Computed values

1. stannite Cu2ZnGeTe4, zinc-site platinum (PtZn), substituted fraction x = 1/4: r2SCAN a-axis length 6.017 angstrom, lattice constant c 11.96 angstrom, average nearest-neighbor distance at the 4-coordinate dopant site 2.597 angstrom, ΔV_atom/V_atom -0.544 %